Calculated properties

- Ag3Co3SeS5 (space group Cm, no. 8): DFT (PBEsol) (remark: doubtful: the cell and its end members may not have kept one structure) enthalpy of mixing ΔH_mix from the R-3m end members AgCoS2 and AgCoSe2 6.431 meV per atom